{"compound": "α-cristobalite SiO2(101) surface with 4.9 single silanol groups per nm²", "system": "adsorbed product of the step O-Hf(NEtMe)3* + MeOH → O-Hf(NEtMe)2(OMe)* + HNEtMe (earlier: Hf(NEtMe)4 binds at O-H and loses NEtMe as HNEtMe), adsorbed at an areal density of 0.61/nm²", "method": "r2SCAN on r2SCAN+rVV10 geometries", "remark": "the product may have lower forms", "shift of the vacuum level by the adsorbate (relative to the adsorbate-free surface) [eV]": -0.32}